Calculated properties

C6H8CaO7 [C2/m] was studied in r2SCAN+rVV10, where its H 1s PDOS per atom integrated over occupied states equals 0.4, its occupied H 1s band center relative to the valence band maximum equals -7.09 eV, its C 2p PDOS per atom integrated over occupied states equals 2.4, its occupied C 2p band center relative to the valence band maximum equals -5.45 eV, its O 2p PDOS per atom integrated over occupied states equals 4.9 and its occupied O 2p band center relative to the valence band maximum equals -4.21 eV.

Within DFT-r2SCAN, BaWN$_{3}$ [P2$_{1}$/c] is found to have a Ba 5p PDOS per atom integrated over occupied states of 6.0, an occupied Ba 5p band center relative to the valence band maximum of -12.52 eV, a W 5d PDOS per atom integrated over occupied states of 3.7, an occupied W 5d band center relative to the valence band maximum of -4.24 eV, a N 2p PDOS per atom integrated over occupied states of 4.0 and an occupied N 2p band center relative to the valence band maximum of -3.45 eV.

Within DFT-r2SCAN, CuAuGa [I4mm] is found to have a Cu 3d PDOS per atom integrated over occupied states of 9.8, a Cu 3d-band center vs. E$_{F}$ (occupied states) of -2.96 eV, an Au 5d PDOS per atom integrated over occupied states of 9.6, an Au 5d-band center vs. E$_{F}$ (occupied states) of -5.35 eV, a Ga 4s PDOS per atom integrated over occupied states of 1.4 and a Ga 4s-band center vs. E$_{F}$ (occupied states) of -6.66 eV.

Within DFT-r2SCAN, Pd$_{5}$InAs [P4/mmm] is found to have a Pd 4d PDOS per atom integrated over occupied states of 9.3, a Pd 4d-band center vs. E$_{F}$ (occupied states) of -3.09 eV, an In 5s PDOS per atom integrated over occupied states of 1.2, an In 5s-band center vs. E$_{F}$ (occupied states) of -6.16 eV, an In 5p PDOS per atom integrated over occupied states of 1.9 and an In 5p-band center vs. E$_{F}$ (occupied states) of -3.81 eV.

RbMnF$_{4}$ [P2$_{1}$/c] was studied in r2SCAN+U, where its Rb 4p PDOS per atom integrated over occupied states equals 6.0, its occupied Rb 4p band center relative to the valence band maximum equals -8.58 eV, its Mn 3d PDOS per atom integrated over occupied states equals 4.8, its occupied Mn 3d band center relative to the valence band maximum equals -3.58 eV, its F 2p PDOS per atom integrated over occupied states equals 5.7 and its occupied F 2p band center relative to the valence band maximum equals -3.59 eV.

Within r2SCAN+rVV10, Y5Ge2Bi2 [Cmce] is found to have an Y 4d PDOS per atom integrated over occupied states of 2.0, an Y 4d-band center vs. E$_{F}$ (occupied states) of -2.44 eV, a Ge 4s PDOS per atom integrated over occupied states of 1.4, a Ge 4s-band center vs. E$_{F}$ (occupied states) of -8.64 eV, a Ge 4p PDOS per atom integrated over occupied states of 3.2 and a Ge 4p-band center vs. E$_{F}$ (occupied states) of -2.44 eV.

Nb$_{3}$CrRu$_{2}$ [Cmmm] was studied in DFT-r2SCAN, where its Nb 4d PDOS per atom integrated over occupied states equals 4.1, its Nb 4d-band center vs. E$_{F}$ (occupied states) equals -3.16 eV, its Cr 3d PDOS per atom integrated over occupied states equals 5.2, its Cr 3d-band center vs. E$_{F}$ (occupied states) equals -1.90 eV, its Ru 4d PDOS per atom integrated over occupied states equals 7.2 and its Ru 4d-band center vs. E$_{F}$ (occupied states) equals -3.48 eV.

Within DFT-r2SCAN, La6Ge3S14 [P3] is found to have a S 3p PDOS per atom integrated over occupied states of 4.6 and an occupied S 3p band center relative to the valence band maximum of -2.76 eV.

Within DFT-r2SCAN, Sc$_{5}$CoNi$_{2}$In$_{2}$ [P4/mbm] is found to have an In 5s PDOS per atom integrated over occupied states of 1.2, an In 5s-band center vs. E$_{F}$ (occupied states) of -5.98 eV, an In 5p PDOS per atom integrated over occupied states of 2.6 and an In 5p-band center vs. E$_{F}$ (occupied states) of -2.62 eV.

Ca$_{4}$PNSe [Cmcm] was studied in DFT-r2SCAN, where its P 3p PDOS per atom integrated over occupied states equals 5.0, its occupied P 3p band center relative to the valence band maximum equals -1.41 eV, its N 2p PDOS per atom integrated over occupied states equals 4.9, its occupied N 2p band center relative to the valence band maximum equals -1.48 eV, its Se 4p PDOS per atom integrated over occupied states equals 5.4 and its occupied Se 4p band center relative to the valence band maximum equals -3.36 eV.

Within DFT-r2SCAN, Pd$_{7}$ZnSb$_{2}$ [I4/mmm] is found to have a Pd 4d PDOS per atom integrated over occupied states of 9.4, a Pd 4d-band center vs. E$_{F}$ (occupied states) of -2.92 eV, a Zn 3d PDOS per atom integrated over occupied states of 10, a Zn 3d-band center vs. E$_{F}$ (occupied states) of -6.89 eV, a Sb 5s PDOS per atom integrated over occupied states of 1.6 and a Sb 5s-band center vs. E$_{F}$ (occupied states) of -10.16 eV.

Within DFT-r2SCAN, Ho$_{2}$Zn(SO$_{4}$)$_{2}$(TeO$_{3}$)$_{2}$ [P$\bar{1}$] is found to have a Ho 5d PDOS per atom integrated over occupied states of 1.1, an occupied Ho 5d band center relative to the valence band maximum of -3.62 eV, a Zn 3d PDOS per atom integrated over occupied states of 9.9, an occupied Zn 3d band center relative to the valence band maximum of -3.97 eV, a Te 5s PDOS per atom integrated over occupied states of 1.3 and an occupied Te 5s band center relative to the valence band maximum of -7.77 eV.

La$_{4}$Ir$_{2}$Sb [Cmcm] was studied in DFT-r2SCAN, where its La 5d PDOS per atom integrated over occupied states equals 2.0, its La 5d-band center vs. E$_{F}$ (occupied states) equals -2.38 eV, its La 4f PDOS per atom integrated over occupied states equals 0.2, its La 4f-band center vs. E$_{F}$ (occupied states) equals -2.09 eV, its Ir 5d PDOS per atom integrated over occupied states equals 8.0 and its Ir 5d-band center vs. E$_{F}$ (occupied states) equals -2.62 eV.

Zr4AuAs [P4/mcc] was studied in DFT-r2SCAN, where its Zr 4d PDOS per atom integrated over occupied states equals 3.1, its Zr 4d-band center vs. E$_{F}$ (occupied states) equals -1.58 eV, its Au 5d PDOS per atom integrated over occupied states equals 9.4, its Au 5d-band center vs. E$_{F}$ (occupied states) equals -5.51 eV, its As 4s PDOS per atom integrated over occupied states equals 1.5 and its As 4s-band center vs. E$_{F}$ (occupied states) equals -12.00 eV.

La8Au2In [C2/m] was studied in DFT-r2SCAN, where its La 5d PDOS per atom integrated over occupied states equals 2.3, its La 5d-band center vs. E$_{F}$ (occupied states) equals -1.18 eV, its La 4f PDOS per atom integrated over occupied states equals 0.1, its La 4f-band center vs. E$_{F}$ (occupied states) equals -1.01 eV, its Au 5d PDOS per atom integrated over occupied states equals 9.4 and its Au 5d-band center vs. E$_{F}$ (occupied states) equals -4.93 eV.

Within r2SCAN+rVV10, Pr2USe5 [Pnma] is found to have a Pr 5d PDOS per atom integrated over occupied states of 1.8, a U 6d PDOS per atom integrated over occupied states of 2.4, a U 5f PDOS per atom integrated over occupied states of 2.9, an occupied U 5f band center relative to the valence band maximum of -0.92 eV, a Se 4p PDOS per atom integrated over occupied states of 4.5 and an occupied Se 4p band center relative to the valence band maximum of -2.87 eV.